First-principles data

According to PET-OMat-S (machine-learned potential), the Ca-Mg-Pd-Ga compound Ca2MgPd4Ga3 [P-4m2] has a frequency of the lowest Γ-point optical mode (negative values denote imaginary frequencies) of 48.00 cm-1.
At the SevenNet-l3i5 (machine-learned potential) level, the tantalum sulfide Ta2S5 [Cmmm] shows a frequency of the lowest Γ-point optical mode (negative values denote imaginary frequencies) of -114.3 cm-1.
According to PET-OMat-S (machine-learned potential), the nickel indium tin antimonide Ni6In2SnSb [Pmm2] has a frequency of the lowest Γ-point optical mode (negative values denote imaginary frequencies) of 62.64 cm-1.
At the PET-OMAD-S (machine-learned potential) level, GeS4Sb2 [I-4m2] shows a frequency of the lowest Γ-point optical mode (negative values denote imaginary frequencies) of -146.1 cm-1.
According to PET-OMat-S (machine-learned potential), the Co-Pt compound CoPt5 [Amm2] has a frequency of the lowest Γ-point optical mode (negative values denote imaginary frequencies) of 51.67 cm-1.
According to DFT (PBEsol), CrPtAl [P63/mmc] (remark: not the ground state) has a frequency of the lowest Γ-point optical mode (negative values denote imaginary frequencies) of 73.20 cm-1.
According to PET-OMat-S (machine-learned potential), CdHLiSe [R-3m] has a frequency of the lowest Γ-point optical mode (negative values denote imaginary frequencies) of -175.4 cm-1.
According to PET-OMat-S (machine-learned potential), the manganese tungsten selenide MnWSe4 [P2/c] has a frequency of the lowest Γ-point optical mode (negative values denote imaginary frequencies) of 13.90 cm-1.
According to MACE-MPA-0+D3(BJ) (machine-learned potential), C3H5AuClN [P21/m] (0.5 GPa) has a frequency of the lowest Γ-point optical mode (negative values denote imaginary frequencies) of 37.13 cm-1.
At the PET-OMat-S (machine-learned potential) level, ZrNb4N5 [C2/m] shows a frequency of the lowest Γ-point optical mode (negative values denote imaginary frequencies) of 90.96 cm-1.
According to AM05, zinc fluorotitanate [Fm-3m] has a frequency of the lowest Γ-point optical mode (negative values denote imaginary frequencies) of 31.71 cm-1.
According to DFT (PBEsol), the cesium molybdenum sulfide Cs4MoS4 [P-43m] (using the Rb4MoS4 cell parameters) has a frequency of the lowest Γ-point optical mode (negative values denote imaginary frequencies) of 24.17 cm-1.